Calculated properties

According to HISS, MnTiF6 in P-1 has a maximum local spin moment of 4.493 Bohr magnetons. According to DFT-HSE06, CuPt-ordered GaAlAs2 in R3m (+1.5% biaxial strain in the (0001) plane, other dimensions held) has a theoretical E$_{gap}$ of 1.43 eV. At the DFT-PBEsol level, CaMgC$_4$ in Cmmm, #65 shows a m$_e$* of 0.46 mₑ. According to MACE-MPA-0 (machine-learned potential), ordered Rb$_{0.75}$K$_{0.25}$I in Cmmm, #65 (biaxially strained by -2% in the (001) plane) has a volume of 49.2 Å³/atom. At the MACE-MPA-0 (machine-learned potential) level, BaInAlGe2 in P3m1 (remark: without LO-TO splitting) shows an ω$_{max}$(Γ) of 208 cm⁻¹. According to GAM, In$_5$Sb$_3$Se$_3$ in Pmm2, #25 has a volume of 37.5 Å³/atom. At the HISS level, Rb$_3$CrO$_3$F$_3$ in R3, #146 (in the unit cell of Rb$_3$MoO$_3$F$_3$) shows a theoretical lowest direct bandgap of 4.929 eV. According to DFT-PBEsol, Sr$_2$CaIn$_3$Bi$_6$ in C2/m, #12 (under +3% shear between [001] and [010]) has a theoretical E$_{gap}$ of 0.00 eV.